## Li2SeO4·H2O (P21)
r2SCAN results
maximum longitudinal piezoelectric strain coefficient: 16.0 pC/N
maximum longitudinal piezoelectric stress coefficient: 0.77 C/m²
largest thin-film transverse piezoelectric coefficient e31,f: 0.45 C/m²
piezoelectric voltage coefficient g33 along the direction of its maximum: 234.0 mV m/N
largest ratio of the squared effective piezoelectric coefficient e31,f to the absolute permittivity: 4.4 GPa
highest piezoelectric charge constant in shear: 15.6 pC/N

## Na5Ca2Al(PO4)4 (Cc)
r2SCAN results
maximum longitudinal piezoelectric strain coefficient: 7.1 pC/N
maximum longitudinal piezoelectric stress coefficient: 0.39 C/m²
largest thin-film transverse piezoelectric coefficient e31,f: 0.56 C/m²
piezoelectric voltage coefficient g33 along the direction of its maximum: 94.4 mV m/N
largest ratio of the squared effective piezoelectric coefficient e31,f to the absolute permittivity: 4.5 GPa
hydrostatic piezoelectric coefficient dh: 4.3 pC/N